We ran r²SCAN+rVV10 on Ti-doped m-HfO2 (P21/c), 6.25 cat% Ti (+3% biaxial strain relative to the polar phase's (001) plane, lowest-energy orientation for this phase, one Hf30Ti2O64 SQS cell) (remark: not checked against measurements) and found that its theoretical energy band gap (counting any defect levels) is 3.38 eV.